First-principles data

* monoclinic CsSc₂Br₆ [#12]: r2SCAN+rVV10 mean Bader basin volume (Cs) 39.2 Å³, mean Bader basin volume (Sc) 11.3 Å³, mean Bader basin volume (Br) 38.5 Å³